DFT results

InGaTe2 [I222] (at 2 GPa) was studied in DFT-r2SCAN, where its lattice constant a equals 6.894 angstrom, its b-axis length equals 8.152 angstrom, its length of lattice vector c equals 8.219 angstrom, its density ρ equals 6.323 g cm⁻³, its mean nearest-neighbor separation equals 2.856 angstrom and its minimum first-shell coordination distance d_min of Ga equals 2.649 angstrom.